Crystal	Symmetry	System	Functional	Theoretical band gap Eg [eV]
C8H14O6S2	P-1	-	HSE06+D3	6.15
NbMoS4	R3m	at 4.5 GPa	LDA	0.00
RbUO3Cl	P2_1/m	-	SOGGA11-X	6.25
Hf4SiC5	R3m	-	MS1	0.00
C4H10N4O2	P2_1/c	+1.8% shear strain between [010] and [001]	rVV10	4.14
Pt2Ge3	P6_3/mmc	-	HSE	0.00
MgHfO3	P4mm	-	LDA+U	2.04
Cd2ZnS2Se	P3m1	at 4.5 GPa	GW (G₀W₀@LDA)	1.21